When an O atom (in ClMoO2; bonded to Mo, and to 3 Co of the surface) of reacted MoO2Cl2 (split into ClMoO2 (on Co) and Cl (on Co)) on bare Co(0001) (coverage 1.19 per nm²) is calculated with r2SCAN ΔSCF on r2SCAN+rVV10 geometries (remark: its lab check passed, but had no case like this; other products may be lower), the E_B(O 1s) (E_F = 0, calibrated to one experimental line) is 530.43 eV.

We ran r2SCAN on Ru impurity in molybdenum silicide MoSi2 [I4/mmm, #139] (rich limits set by the pure elements or spontaneous vacancies, ignoring other compounds) (remark: not checked against measurements; may not be converged with the cell's size; this route is in doubt) and found that its Mo-rich equilibrium activation enthalpy of interstitial diffusion, with its most stable site as the zero of energy is 7.09 eV and its Si-rich equilibrium activation enthalpy of interstitial diffusion, with its most stable site as the zero of energy is 8.50 eV.

When wurtzite GaN with Zn on 25% of the cation sites and W on 8.33% of the cation sites (stress-free, one quasi-random Ga32Zn12W4N48 cell) is calculated with HSE06 (remark: the same calculation in r2SCAN+rVV10 missed its lab check), the ε_∞,⊥ is 5.65 and the optical dielectric constant along the c-axis is 5.83.

We ran PBEsol on H in an interstitial site at an edge ⟨a⟩ dislocation on the basal plane of Ru [P6_3/mmc, #194] (Burgers vector 1/3⟨11-20⟩, line along ⟨1-100⟩, glide plane (0001), one defect per 9.3 Å of line) and found that its bulk value of the shortest H bond length is 1.92 Å and its net charge on the hydrogen atom from Löwdin population analysis, in the bulk is -0.12 e.

We ran r2SCAN+rVV10 on a neutral S atom on Si's site in H-covered Si(001)-2×1 (2.36 nm² cell) (remark: this method missed its lab check; the dopant has lost some of that site's bonds) and found that its segregation energy from layer 9 to layer 2, negative if favorable is -0.23 eV.

When an O atom (neighbours Ga at 1.84 Å (which has 4 O), Zn at 1.94 Å (4 O), In at 2.08 Å (5 O); 3.46 Å from the defect) at an O vacancy (charge +2; the missing O was bonded to 3 In and 1 Zn; nearest metals Zn at 2.1 Å, In at 2.5 Å, In at 2.8 Å, In at 2.9 Å and Zn at 3.2 Å) in In-Ga-Zn oxide (amorphous, 5:1:3 metal atomic ratio) (1 eV broadening, energy scale calibrated to ZnO's measured peak) is calculated with LAK with a full core hole on r2SCAN geometries (remark: not checked against measurements; a learned potential made the glass; includes a lasting rearrangement of the glass), the absolute height of the 1st of 2 peaks in the oxygen K-edge absorption spectrum is 1.14 Mb and the O K-edge absorption cross section at the 2nd of 2 peaks is 0.37 Mb.

When the fragmentation of surface-bound SiF3CH3 into surface-bound CH3 and SiF3 on the Si-terminated (021) plane of C49-type TiSi2 (a shortest, b longest) is calculated with harmonic transition-state theory on optB88-vdW//rev-vdW-DF2 (remark: the same calculation in rev-vdW-DF2 missed its lab check on barriers), the log10 of the forward rate constant in s⁻¹ at 200 °C is -8.2, the log10 of the forward rate constant in s⁻¹ at 300 °C is -4.8, the log10 of the forward rate constant in s⁻¹ at 400 °C is -2.4, the log10 of the reverse rate coefficient in s⁻¹ per surface site at 300 °C, for unit coverages of the reacting species is -8.3 and the log10 of the reactive sticking coefficient at 300 °C is -17.4.

When gaseous As(iPr)3 is calculated with PBE0-D3(BJ), the μ is 1.17 D, the HOMO energy level is -6.17 eV, the calculated HOMO-LUMO energy gap is 5.97 eV, the zero-point vibrational correction is 740.6 kJ/mol, the absolute entropy at 298 K (standard state) is 497 J/(mol K) and the harmonic ν̃ of the most intense IR band is 3031 1/cm.

We ran PBEsol on rutile-type TiO2 with 2 substitutional Al on the Ti sublattice and 1 vacancy on the O sublattice per 16-formula-unit cell (lowest arrangement found, (110) film clamped to the lattice of IrO2, space group Cm, the ideal rutile cell's axes a ≤ b) (remark: the same calculation in PBEsol on the r2SCAN+rVV10 structure missed its lab check; the rutile cell can't hold a distortion that may lower it; for one orientation of the dopants) and found that its ε_∞,aa is 6.29, its high-frequency relative permittivity ε_∞ in the b direction is 6.29 and its c-axis electronic dielectric constant is 6.72.

We ran r2SCAN+rVV10 on Hf0.5Zr0.5O2 in the polar orthorhombic Pca2_1 structure with La replacing 12.5% and Ti replacing 6.25% of the cations, charge-balanced by vacancies on 3.12% of the O sites (stress-free, one quasi-random Hf13Zr13La4Ti2O62 cell, lowest unconstrained path found for polarization reversal in 32 formula units) (remark: not checked against measurements) and found that its activation barrier for ferroelectric switching is 36.2 meV per formula unit.

When the reaction Si-O + HF → Si-F + H-O of one molecule with one Si-O bond in a-SiOCN containing 11 at.% H (Si40O40N18C10H14 cell) (at one 1.64 Å bond picked for a low product, with the attacked Si bonded to 3 O and 1 C, and the leaving O to 2 Si at an angle of 144° to the bond, in the product) is calculated with r2SCAN+rVV10 (remark: the glass is a bond-switching model), the separation between the Si under attack and the departing O is 3.37 Å, the interatomic distance from the attacked Si center to the F of the reacting molecule is 1.61 Å, the distance of the transferred hydrogen atom from the molecule's fluorine atom is 2.20 Å and the O···H distance (leaving atom to transferred atom) is 0.96 Å.

When an O atom (bonded to 1 In, 1 Ga and 1 Zn; 3.60 Å from the defect) at an O vacancy (charge 0; the missing O was bonded to 1 In and 3 Zn; nearest metals Zn at 1.8 Å, In at 1.9 Å, Zn at 2.3 Å and Zn at 2.7 Å) in amorphous InGaZnO4 of low density (5.24 g/cm³) is calculated with LAK on r2SCAN geometries (remark: such values missed their lab check; a learned potential made the glass), the ¹⁷O quadrupolar coupling constant C_Q is 4.37 MHz.

We ran r2SCAN+rVV10 on the reaction Si-O + H2 → Si-H + H-O of one molecule with one Si-O bond in glassy HfSiO4 (at one 1.62 Å bond picked as typical, with the attacked Si bonded to 4 O, and the leaving O to 2 Si at an angle of 133° to the bond) (remark: a learned potential made the glass) and found that its calculated E_g(Γ) before the molecule arrives is 4.64 eV, its calculated cell bandgap at the Γ point with the molecule adjacent, prior to reaction is 4.64 eV, its calculated HOMO–LUMO gap of the transition-state cell at Γ is 4.18 eV and its calculated HOMO–LUMO gap of the product cell at Γ is 4.61 eV.

When gaseous RuF(CO)2 (name: dicarbonylfluororuthenium) is calculated with binary-encounter-Bethe (BEB) theory on Hartree-Fock orbitals with an ωB97M-V threshold (remark: not checked against measurements; Hartree-Fock's electronic state may differ from DFT's), the peak electron-impact total ionization cross section (TICS) is 10.4 Å² and the electron energy at the peak of the ionisation cross section is 100 eV.

When the Nb–Pt pair (neutral atoms, isolated) (lowest electronic state found, relative to the separate atoms) is calculated with scalar-relativistic r2SCAN (remark: not checked against measurements; lacks spin-orbit coupling, which matters here), the energy relative to the separated atoms at R = 1.8 Å is -0.775 eV and the energy relative to the separated atoms at R = 2 Å is -3.982 eV.

When the gas-phase reaction TaHF4 → TaF3 + HF is calculated with PBE0-D3(BJ) (remark: not checked against measurements), the reaction enthalpy at 298 K is 285.0 kJ/mol and the reaction entropy at 298 K and 1 bar is 139 J/(mol K).